Calculated properties

Formula & Symmetry & experimental value & Theory & Formation energy [eV per atom] \\
\hline
Sc3CdN & Pm-3m & - & r2SCAN meta-GGA & -1.12 \\
AsSI & P21/c & - & r2SCAN+rVV10 & -0.20 \\
InTeI & P6₃mc, #186 & - & r2SCAN+rVV10 & -0.51 \\
Ba₃GeO & R3̄c, #167 & - & r2SCAN meta-GGA & -1.51 \\
VMn & Pm3̄m, #221 & - & r2SCAN meta-GGA & -0.22 \\
LaRu₂Si₂ & P4/nmm, #129 & - & r2SCAN meta-GGA & -0.78 \\
LaF₃ & Pmmn, #59 & LaF3 (hexagonal, P-3c1): formation enthalpy = -1700 kJ/mol (298 K) & r2SCAN meta-GGA & -4.41 \\
Cu2ZnIn & Pnma & - & r2SCAN meta-GGA & -0.03 \\
layered perovskite K₂SrTa₂O₇ & - & - & HSE06 hybrid DFT & -2.83 \\
CaP₃ & P1̄, #2 & - & r2SCAN meta-GGA & -0.75 \\
HfZrSe₃ & C2/m, #12 & - & r2SCAN meta-GGA & -1.51 \\
β-Cu₂HgI₄ & I4̄2m, #121 & - & r2SCAN+rVV10 & -0.25 \\